Calculations on Al2Pb5Te8 (P-3m1, #164) with r²SCAN+rVV10 yield an E_form of -0.44 eV/atom.
Calculations on CaYBe4Si4 (P4/mmm) with r²SCAN yield an E_form of -0.29 eV/atom.
With r²SCAN+rVV10, we obtain for PdCa2Te (R-3m, #166) an E_form of -1.08 eV/atom.
Calculations on Ge3N4 (P31c) with r²SCAN yield an E_form of -0.16 eV/atom. In experiments on Ge3N4 (phase not stated), the formation enthalpy is -68.2 kJ/mol, or -0.101 eV/atom (298 K).
With r²SCAN, we obtain for TaAu4 (I4/m) an E_form of 0.03 eV/atom.
Calculations on TlCsO2 (C2/m, #12) with r²SCAN yield an E_form of -0.96 eV/atom.
Calculations on Na2S2O5 (P2_1/m, #11) with r²SCAN yield an E_form of -1.62 eV/atom. When Na2S2O5 (P21/c) is measured, the formation enthalpy is -1478 kJ/mol.
Calculations on HgPtO2 (R-3m) with optB86b-vdW yield an E_form of -0.42 eV/atom.
With HSE, we obtain for Li2ZnGe (F-43m) an E_form of -0.36 eV/atom.
Calculations on LuBaLiS3 (Cmcm, #63) with HSE06+D3 yield an E_form of -2.27 eV/atom.
With HSE, we obtain for Zr2N2S (P-3m1) an E_form of -1.87 eV/atom.
With r²SCAN+rVV10, we obtain for Ba2Ge3Te (Cmcm, #63) an E_form of -0.96 eV/atom.
Calculations on IrTh5Te4 (C2/m, #12) with r²SCAN+rVV10 yield an E_form of -1.24 eV/atom.
Calculations on WO3 (R3c) with r²SCAN+rVV10 yield an E_form of -2.32 eV/atom. In the lab, WO3 (P21/c) shows a formation enthalpy of -844.3 kJ/mol, or -2.1877 eV/atom (298 K).
Calculations on TlNaRb2F6 (Fm-3m, #225) with r²SCAN yield an E_form of -2.67 eV/atom.
Calculations on HgLi2GeTe4 (Pm, #6) with r²SCAN yield an E_form of -0.46 eV/atom.
Calculations on Cu8Li15Ge6 (R-3m, #166) with BEEF-vdW yield an E_form of -0.27 eV/atom.
With r²SCAN+rVV10, we obtain for Pb3AgSbTe5 (R3m, #160) an E_form of -0.31 eV/atom.
Calculations on Ca2Sn5Sb (P4/mmm) with GGA-PBEsol yield an E_form of -0.45 eV/atom.
Calculations on Mg4HfAl3B4 (P-6m2) with r²SCAN yield an E_form of -0.25 eV/atom.
With r²SCAN, we obtain for Na3ScB2O6 (P2_1/c, #14) an E_form of -2.67 eV/atom.
With r²SCAN, we obtain for Mg2RuH2 (I4/mmm) an E_form of -0.29 eV/atom.
Calculations on CsNb(AsO4)2 (C2/m) with r²SCAN+rVV10 yield an E_form of -1.97 eV/atom.
With r²SCAN+rVV10, we obtain for Os2La2I (C2/m, #12) an E_form of -0.68 eV/atom.